KVS2O8 (C2/m), neutral O vacancy (site 3 of 3), 36-atom cell
functional: HSE06 hybrid DFT
calculated HOMO-LUMO gap: 2.920 eV
total spin magnetic moment of the cell: 6 μB
maximum spin magnetic moment on a single atom: 1.873 μB

ordered HgS0.75Se0.25 (P3m1), point defect S_Se⁰ (site 2 of 2), 48 atoms per supercell
functional: SG4
calculated HOMO-LUMO gap: 0.000 eV